Calculated properties

GGA-PBEsol predicts that PtNi2 [P2/m, #10] (+1.5% biaxial strain in the (001) plane) has a density of states within about 0.2 eV of the Fermi energy of 1.626 states/eV per atom, a spin polarisation in the vicinity of the Fermi level of -61.24 %, a max. atomic spin moment ms of 0.749 Bohr magnetons, an energy relative to the unstrained structure of 7.239 meV atom⁻¹ and a mean in-plane stress (negative in compression) of 6.372 GPa.
AM05 gives PdAuSn6Bi2 [C2, #5] (on the lattice of NiAuSn6Bi2) a density of states within about 0.2 eV of the Fermi energy of 0.431 states/eV per atom.
GGA-PBEsol predicts that NbTaB2 [P4/mmm, #123] (on the lattice of NbTaC2) has a density of states within about 0.2 eV of the Fermi energy of 0.193 states/eV per atom and an average electron speed at the Fermi level of 5.880 10⁵ m/s.
WC predicts that zinc monoantimonide (ZnSb) [P6/mmm, #191] (remark: doubtful) has a density of states within about 0.2 eV of the Fermi energy of 0.582 states/eV per atom and an average electron speed at the Fermi level of 10.78 10⁵ m/s.